Calculated properties

With optPBE-vdW, we obtain for Hf2W7 (P-3m1) a density of states within about 0.2 eV of the Fermi level of 0.708 states/eV per atom.